Calculated properties

When the reaction S-S + HF → S-F + H-S of one molecule with one S-S bond in vitreous GeS2 (at one 2.06 Å bond picked for a low transition state, with the attacked S bonded to 2 S, and the leaving S to 1 S and 1 Ge at an angle of 96° to the bond, in the product) is calculated with r2SCAN+rVV10 (remark: a learned potential made the glass), the S(attacked)–S(leaving) distance is 2.92 Å, the separation between the S under attack and the incoming molecule's F is 1.64 Å, the d(F_molecule–H_transferred) is 5.16 Å and the S···H distance (leaving atom to transferred atom) is 1.35 Å.